At the DFT (r2SCAN) level, Ta2Pt (space group I4/mcm, tetragonal) shows a bulk modulus of 251 GPa.